DFT results

A copper atom occupying a silicon lattice site in β-SiC was studied in HSE (remark: this method missed its lab check on levels), where its 0–0 transition energy for hole capture starting from charge state -1 equals 1.37 eV, its relaxation energy E_rel (hole capture, initial charge -1) equals 0.26 eV, its average phonon energy for hole capture in charge state -1 equals 77 meV, its Huang–Rhys factor S (lower bound, hole capture, q = -1) equals 3.4, its ΔE_b (classical, nonradiative hole capture, q = -1) equals 1.20 eV and its PL peak position for radiative hole capture by the -1 charge state equals 1.12 eV. A lanthanum atom occupying a boron lattice site in h-BN was studied in HSE (remark: the carriers may be the host's own), where its no-phonon line energy for electron trapping by the defect in charge state +1 equals 4.74 eV, its relaxation energy for electron capture in charge state +1 equals 0.76 eV, its average phonon energy ⟨ħω⟩ for electron trapping at a defect of charge +1 equals 112 meV, its HR factor S, lower limit (e⁻ capture, charge state +1) equals 6.9, its classical barrier for electron capture by multiphonon emission at a center of charge +1 equals 5.17 eV and its PL band maximum ħω_max for radiative capture of a CBM electron in charge state +1 equals 3.98 eV. Within HSE, a nickel atom occupying a zirconium lattice site in monoclinic ZrO2 (space group P2_1/c) (remark: this method missed its lab check on levels) is found to have a no-phonon line energy for electron trapping by the defect in charge state -1 of 3.88 eV, a relaxation energy for electron capture in charge state -1 of 1.22 eV, an average phonon energy ⟨ħω⟩ for electron trapping at a defect of charge -1 of 73 meV, a HR factor S, lower limit (e⁻ capture, charge state -1) of 16.8, a classical barrier for electron capture by multiphonon emission at a center of charge -1 of 1.45 eV and a PL band maximum ħω_max for radiative capture of a CBM electron in charge state -1 of 2.66 eV. Within HSE, a cobalt atom occupying a tungsten lattice site in 2H-WS2 (space group P6_3/mmc) (remark: this method missed its lab check on levels) is found to have a 0–0 transition energy for hole capture starting from charge state -2 of 1.03 eV, a relaxation energy E_rel (hole capture, initial charge -2) of 0.04 eV, a PL peak position for radiative hole capture by the -2 charge state of 0.99 eV and an emission FWHM at 300 K for hole capture in charge state -2 of 0.10 eV. Within r2SCAN+rVV10 with HSE06 band edges, a cerium atom occupying a molybdenum lattice site in molybdenite (MoS2) (space group P6_3/mmc) (remark: not checked against measurements) is found to have a 0–0 transition energy for hole capture starting from charge state -2 of 0.80 eV, a relaxation energy E_rel (hole capture, initial charge -2) of 0.01 eV and an emission FWHM at 300 K for hole capture in charge state -2 of 0.06 eV. Within DD-RSH-CAM, interstitial P in 2H-WSe2 (space group P63/mmc) (remark: a lower state may be missing; this method missed its lab check on levels) is found to have a no-phonon line energy for electron trapping by the defect in charge state 0 of 1.10 eV, a relaxation energy for electron capture in charge state 0 of 0.08 eV, a PL band maximum ħω_max for radiative capture of a CBM electron in charge state 0 of 1.03 eV and a photoluminescence linewidth at 300 K for recombination of a conduction-band electron with the defect in charge state 0 of 0.15 eV. A carbon atom occupying an oxygen lattice site in HfZrO4 (space group P-1) (ordered alloy, Wyckoff 2i, site environment 1 Hf + 2 Zr + 1 O, d_avg = 2.20 Å) was studied in DD-RSH-CAM, where its no-phonon line energy for electron trapping by the defect in charge state +4 equals 3.26 eV, its relaxation energy for electron capture in charge state +4 equals 1.26 eV, its average phonon energy ⟨ħω⟩ for electron trapping at a defect of charge +4 equals 98 meV, its HR factor S, lower limit (e⁻ capture, charge state +4) equals 12.8, its classical barrier for electron capture by multiphonon emission at a center of charge +4 equals 0.80 eV and its PL band maximum ħω_max for radiative capture of a CBM electron in charge state +4 equals 2.00 eV. Within DD-RSH-CAM, the nitrogen interstitial in B4C (space group Cm) (remark: a lower state may be missing; this method missed its lab check on levels) is found to have a no-phonon line energy for electron trapping by the defect in charge state 0 of 2.72 eV, a relaxation energy for electron capture in charge state 0 of 0.23 eV, an average phonon energy ⟨ħω⟩ for electron trapping at a defect of charge 0 of 114 meV, a HR factor S, lower limit (e⁻ capture, charge state 0) of 2.0, a classical barrier for electron capture by multiphonon emission at a center of charge 0 of 6.78 eV and a PL band maximum ħω_max for radiative capture of a CBM electron in charge state 0 of 2.49 eV. Within DD-RSH-CAM, a lanthanum atom occupying a barium lattice site in tetragonal BaTiO3 (space group P4mm) (remark: the perfect host is probably unstable at 0 K; this method missed its lab check on levels) is found to have a 0–0 transition energy for hole capture starting from charge state 0 of 3.66 eV, a relaxation energy E_rel (hole capture, initial charge 0) of 1.10 eV, an average phonon energy for hole capture in charge state 0 of 84 meV, a Huang–Rhys factor S (lower bound, hole capture, q = 0) of 13.1, a ΔE_b (classical, nonradiative hole capture, q = 0) of 1.48 eV and a PL peak position for radiative hole capture by the 0 charge state of 2.56 eV.